First-principles data

clean Cu(111) surface, surface Cu atom (bonded to 9 Cu, and to S of the adsorbate; 0.1 Å above the adsorbate-free surface's top heavy atom) beside intact adsorbed PhSH, adsorption density 1.14 nm⁻²
functional: r2SCAN on r2SCAN+rVV10 geometries
Bader charge of Cu (ground state): 0.07 e
Bader charge of Cu (with the core hole, counting its charge): 0.57 e